Computed values

Q: What does r²SCAN give for an O atom (bonded to 1 Ga and 3 Zn; 3.55 Å from the defect) at an O vacancy (charge +2; the missing O was bonded to 1 In and 3 Zn; nearest metals Zn at 2.2 Å, In at 2.4 Å, Zn at 2.8 Å, Ga at 3.0 Å and Zn at 3.0 Å) in amorphous In-Ga-Zn oxide (In:Ga:Zn = 1:3:6) (remark: such values missed their lab check; a learned potential made the glass)?
A: The NQCC C_Q for ¹⁷O is 2.18 MHz and the η_Q is 0.49.

Task: estimate the r2SCAN with HSE06 band edges result for a silicon-for-magnesium substitution (Si_Mg) in sellaite (MgF2) (at the chemical-potential limit giving the lowest formation energy, Δμ(Si) = 0 eV, Δμ(Mg) = -2.82 eV (elemental references)) (remark: not checked against measurements).
Answer: energy of formation for net charge +1 with the electron chemical potential at the VBM -2.17 eV and energy of formation for net charge 0 with the electron chemical potential at the VBM 3.88 eV

Task: estimate the r2SCAN+rVV10//rev-vdW-DF2 result for the reaction Ti(N(CH3)2)3(Cp)* → Ti(N(CH3)2)3* + (Cp)* on Al-terminated Al3Ti(110) (remark: this method puts whole depositions too far uphill).
Answer: energy of reaction with all species adsorbed separately -0.93 eV

Task: estimate the HSE06-D3(BJ)//r2SCAN+rVV10 result for the reaction Ru(tmm)(CO)3 → C7H5O3Ru* + H* (by C-H scission; Ru(tmm)(CO)3 = tricarbonyl(trimethylenemethane)ruthenium) on Cu native-oxide surrogate, Cu2O(100) with 5.6 bridging OH per square nanometer (A = 1.43 nm² per cell) (remark: r2SCAN+rVV10 missed its lab check on barriers; a lower path may exist).
Answer: activation energy E_a referenced to the adsorbed state 1.65 eV and ΔE‡ relative to the separated reactants 0.84 eV